Within ωB97M-V//ωB97X-D3(BJ), the gas-phase F-loss channel [MoF(OH)]⁺ → [Mo(OH)]⁺ + F (remark: not checked against measurements) is found to have a fragmentation energy at 0 K of 4.94 eV.
the gas-phase dissociation Hacac⁺ → CH3C(CH)OH⁺ (rearranged) + CH3CO (parent molecule: acetylacetone (enol)) was studied in ωB97M-V//ωB97X-D3(BJ) (remark: not checked against measurements), where its fragmentation energy at 0 K equals 3.04 eV.
fluorine incorporated in place of oxygen in a low-density amorphous InGaZnO4 network (mass density 4.75 g/cm³) (EF = E_CBM, chemical potentials from ½F2 and ½O2, O site with bonds of 1.88 Å to Ga, 2.01 Å to Zn, and 2.26 and 2.45 Å to In before substitution) was studied in HISS (remark: a learned potential made the glass; not checked against measurements; one site in one model), where its formation energy at charge +1 equals -0.40 eV and its formation energy at charge -1 equals -0.70 eV.
substitutional molybdenum on an tungsten site in a-WSi2 (mean value over the sites sampled) was studied in PBEsol on r2SCAN geometries (remark: not checked against measurements; a learned potential made the glass; sites were chosen for an easy hop of the host's atom), where its impurity–vacancy binding energy with a neighboring V_W (positive values mean attraction) equals 0.02 eV, its ΔE‡ for the hop into a neighboring W vacancy equals 2.21 eV and its ΔQ relative to W self-diffusion (ΔEm − Eb, vacancy mechanism, Eb > 0 for attraction) equals -0.16 eV.
The reaction Si-Si + H2 → Si-H + H-Si of one molecule with one Si-Si bond in hydrogenated amorphous silicon, with 10% H (modelled as H12Si108) (at one 2.44 Å bond picked as typical, with the attacked Si bonded to 4 Si, and the leaving Si to 4 Si at angles of 99°, 107° and 132° to the bond) was studied in rev-vdW-DF2 on r2SCAN+rVV10 geometries (remark: barely checked against measurements; a learned potential made the glass; other bonds change too; probably about 0.2 eV too low, to judge by coupled cluster on molecules; the highest of 4 saddles), where its barrier height from the molecule's lowest-energy configuration adjacent to the bond equals 1.89 eV.
Within transition-state theory on optB88-vdW//r2SCAN+rVV10 (no better than guessing on published processes), the initial uptake of HfI4 after the inhibitor acetylacetone (enol) (100 Pa; a full layer wherever it stays) on clean Ru(0001) compared with amorphous HfO2 with an OH density of 6.7 nm⁻² (precursor pressure at the surface 10 Pa) (remark: r2SCAN+rVV10 missed its lab check on sticking probabilities; first steps on ideal surfaces, not a film's selectivity; one patch of a glass that a learned potential made; the limits are for a further step that takes 1 s or no time; this approach missed its lab check on selectivity; uptake on HfO2 is rough; uptake on Ru(0001) is rough) is found to have a minimum log10 ratio of the uptake rate on Ru(0001) to that on HfO2 at 350 °C of 7.5 and an upper bound of log_10(r_Ru(0001)/r_HfO2), r = uptake rate, at 350 °C of 8.6.
Within ωB97M-V/SMD//B3LYP-D4, the second transition state in the aqueous cleavage of the Si-Si bond of Si(OH)3-SiH3 (a cluster model of silicon) by HF2⁻ (1 further explicit water, etchant at 1 mol/L, associative path; at this point: Si-Si breaks and 3 H transfers) is found to have a WBI of the Si–Si bond to the leaving group of 0.18, an intrinsic atomic orbital partial charge on the central silicon atom of 1.94 e and an IAO charge on the leaving Si of -0.29 e.
The band of the bend of OH bonded to Si (the highest in wavenumber of 3 such; one mode per cell) at the reacting site after the step Mo(CO)6 → Mo(CO)5* + CO on OH-terminated α-cristobalite SiO2(101) with 4.9 single Si-OH groups per nm² (simulation cell of 1.6 nm²) was studied in r2SCAN+rVV10 (remark: such values missed their lab check in r2SCAN+rVV10; the product may have lower forms), where its ω_harm equals 946 cm-1 and its harmonic frequency with H replaced by D equals 686 cm-1.
The reaction Hf(NMe2)4 → Hf(NMe2)3* + NMe2* (dissociative adsorption) on bare GaAs(110) surface (surface supercell of 1.35 nm²) was studied in r2SCAN+rVV10 (remark: this method missed its lab check on barriers; the saddle may be that of another motion), where its Ea from the adsorbed state equals 0.93 eV, its ΔETS with reactants at infinite separation as reference equals -1.12 eV, its Ea,rev equals 0.09 eV and its overall barrier height, largest energy difference between any state and a later, higher one equals 0.93 eV.
the reaction SiFClI2(g) + e⁻ → SiFI2⁺(g) + Cl⁻(g) + e⁻ was studied in CCSD(T)//ωB97X-D3(BJ) (remark: not checked against measurements), where its minimum energy thermochemically required for the reaction at 0 K equals 8.52 eV.
The reaction O-H* + Hf(NMe2)4 → O-Hf(NMe2)3* + HNMe2 (Hf(NMe2)4 = tetrakis(dimethylamido)hafnium) at a full inhibitor layer of butanethiol (bound by BuSH + OH* → C4H9S* + H2O; 3.3 per nm²), less one molecule per cell, on amorphous HfO2 with 6.7 OH/nm² (supercell area of 1.19 nm²) was studied in optB88-vdW//r2SCAN+rVV10 (remark: not checked against measurements; one patch of a glass that a learned potential made), where its energy of the adsorbed products relative to the separated reactants equals -2.07 eV.
SiCl3F/NbSi2(10-12) (Si-terminated) was studied in optB88-vdW//rev-vdW-DF2 (remark: the same calculation in rev-vdW-DF2 missed its lab check on binding energies), where its free energy of adsorption with harmonic vibrational contributions at 200 °C and 10 Pa equals 0.71 eV, its free energy of adsorption with harmonic vibrational contributions at 300 °C and 10 Pa equals 0.95 eV and its free energy of adsorption with harmonic vibrational contributions at 400 °C and 10 Pa equals 1.18 eV.
The reaction SiH3CH3(g) → SiH2CH3* + H* (dissociative adsorption; SiH2CH3 goes to the C atom and H to the Si atom) at an atom of a step's edge and a top atom bonded to it (bare Si and bare C) on otherwise H-covered 4H-SiC(000-1) with bilayer steps (2.62 nm² cell) was studied in transition-state theory on HSE06-D3(BJ)//r2SCAN+rVV10 (remark: r2SCAN+rVV10 missed its lab check on barriers), where its lg(r/s⁻¹) per free surface site, gas → TS, 1 Torr, 1100 °C equals 2.8, its lg(r/s⁻¹) per free surface site, gas → TS, 1 Torr, 1350 °C equals 2.7, its lg(r/s⁻¹) per free surface site, gas → TS, 1 Torr, 1600 °C equals 2.6, its log10 of the rate coefficient in s⁻¹ for crossing the barrier out of the adsorbed state at 1100 °C equals 10.9, its log10 of the rate coefficient in s⁻¹ for crossing the barrier out of the adsorbed state at 1350 °C equals 11.0 and its log10 of the rate coefficient in s⁻¹ for crossing the barrier out of the adsorbed state at 1600 °C equals 11.1.
gaseous ZnMe(NMe2) (name: (dimethylamido)(methyl)zinc) was studied in r2SCAN-D4//ωB97X-D3(BJ) (remark: not checked against measurements), where its first vertical ionization energy equals 7.33 eV.
the reaction Ti(OH)4(g) + e⁻ → Ti(OH)3⁺(g) + OH(g) + 2e⁻ was studied in B2GP-PLYP-D3(BJ)//ωB97X-D3(BJ) (remark: not checked against measurements), where its minimum energy thermochemically required for the reaction at 0 K equals 11.81 eV.
The Ti_Si defect in diamond cubic elemental silicon in Fd-3m (uncharged defects at 1E20/cm3, 300 K, relaxation-time approx.) was studied in PBEsol (partly with r2SCAN force constants) + T-matrix and Boltzmann transport (remark: the same calculation in r2SCAN missed its lab check; from a small supercell, whose images affect the defect strongly), where its upper cutoff frequency for 50% of the cumulative phonon thermal conductivity equals 1.4 THz and its mean free path below which phonons carry 50% of the heat equals 1000 nm.